DFT results

| Crystal | Symmetry | Case | Method | Remark | Result |
|---|---|---|---|---|---|
| K2ZrTaO6 | Fm-3m | Hf substituting for Zr, 1 in 4 | PBEsol | - | substitutional energy -0.20 eV |
| Hf₃WC₄ | C2/m, #12 | (010) surface plane, 8.0 Å film | HSE06 | - | work function Φ 3.38 eV |
| Fr3Bi | - | (110) film, about 10 Å thick | TM | - | work function Φ 2.28 eV |
| Ca2Fe2Ge2N | C2/m | (010) surface, 5.9 Å film | WC | - | magnetic moment per atom 0.53 μB per atom |
| ZnSi₃₄C₃₅ | R3, #146 | - | optPBE-vdW | doubtful: the moment doesn't fit the electron count, so bands are partly filled on this k-mesh | maximum site-projected spin moment 0.143 μB |
| Mo5RuAgAl | Pmm2 | neutral Ag vacancy, 32-atom cell, from the pure elements | r2SCAN | - | defect formation enthalpy ΔH_f 1.18 eV |
| NiAgF₂ | R3̄m, #166 | (112̄0) surface plane, 5.8 Å film | SevenNet-l3i5 (machine-learned potential) | - | surface formation energy 0.67 J m-2 |
| zinc hexafluorotitanate | R3̄, #148 | Mg_{Zn}, 1 in 4 | r2SCAN | doubtful | lattice parameter a 5.168 Å; relative change in volume per atom 0.506 % |